Simulation summary

According to GGA-PBEsol, CoNi2 (space group I4/mmm) (-1% biaxial strain in the (001) plane) (remark: without LO-TO splitting) has a highest-frequency Γ mode without LO–TO splitting of 292 1/cm.
According to rVV10, Sn3S2Se4 (space group P-3m1, No. 164) has a formation energy from the elements of -0.35 eV per atom.